Simulation summary

formula, space group, case, functional, remark, mean nearest-neighbor separation [Å], film thickness t from the outermost nuclear positions [Å], shortest interatomic distance [Å]
orthorhombic Mg5Pd2Sr (010), "Immm, no. 71", 4.1 Å thick film, r²SCAN, -, 2.749, 2.870, 2.592
tetragonal PtRuW2 (100), "I4/mmm, no. 139", 3.9 Å thick film, r²SCAN, -, 2.569, 2.021, 2.543
trigonal Mn4NbW (10-10), "P-3m1, no. 164", 4.1 Å thick film, PBEsol, doubtful, 2.389, 2.981, 2.308
rhombohedral La2MgO6V (11-20), "R-3, no. 148", 5.5 Å thick film, HSE06, -, 1.951, 5.107, 1.697
Co4Pt5Zn, P4/mmm, "(110) surface, 5.7 Å film", r²SCAN, -, 2.619, 4.372, 2.590
tetragonal HfLaRh2 (110), "P4/mmm, no. 123", 9.2 Å thick film, r²SCAN, -, 2.761, 8.007, 2.648
orthorhombic Ge3NiY (100), "Cmmm, no. 65", 4.0 Å thick film, r²SCAN, -, 2.467, 2.284, 2.326
hexagonal Mg3Zr4 (0001), "P63/m, no. 176", 12.4 Å thick film, r²SCAN, -, 3.052, 10.27, 2.993